First-principles data

gas-phase reaction [InPh3]2 → 2 InPh3 by a collision-limit estimate on PBE0-D3(BJ) (remark: not checked against measurements) → log10 of the upper-bound first-order rate constant (s⁻¹) in the high-pressure limit at 200 °C 9.3, log10 of the upper-bound first-order rate constant (s⁻¹) in the high-pressure limit at 300 °C 11.1, log10 of the upper-bound first-order rate constant (s⁻¹) in the high-pressure limit at 400 °C 12.5
gas-phase reaction AsPhCl2 → AsCl2 + Ph by a collision-limit estimate on PBE0-D3(BJ) (remark: not checked against measurements) → log10 of the upper-bound first-order rate constant (s⁻¹) in the high-pressure limit at 200 °C -13.1, log10 of the upper-bound first-order rate constant (s⁻¹) in the high-pressure limit at 300 °C -7.4, log10 of the upper-bound first-order rate constant (s⁻¹) in the high-pressure limit at 400 °C -3.5
the gas-phase reaction AlF3 → AlF2 + F by a collision-limit estimate on ωB97M-V//PBE0-D3(BJ) (remark: not checked against measurements) → log10 of the upper-bound first-order rate constant (s⁻¹) in the high-pressure limit at 200 °C -53.5, log10 of the upper-bound first-order rate constant (s⁻¹) in the high-pressure limit at 300 °C -41.1, log10 of the upper-bound first-order rate constant (s⁻¹) in the high-pressure limit at 400 °C -32.4
gas-phase reaction Ru(allyl)2 → Ru(allyl) + allyl by a collision-limit estimate on ωB97M-V//PBE0-D3(BJ) (remark: not checked against measurements; unsure, as CCSD(T) disagrees; a ground state's spin is unsure) → log10 of the upper-bound first-order rate constant (s⁻¹) in the high-pressure limit at 200 °C -13.5, log10 of the upper-bound first-order rate constant (s⁻¹) in the high-pressure limit at 300 °C -7.7, log10 of the upper-bound first-order rate constant (s⁻¹) in the high-pressure limit at 400 °C -3.6